[r²SCAN] Pb2Ge7Si in Cm: mean distance from Pb to its 4 nearest neighbours = 2.699 Å
[HSE] monoclinic BaPbSe3 in #12: mean distance from Pb to its 4 nearest neighbours = 3.003 Å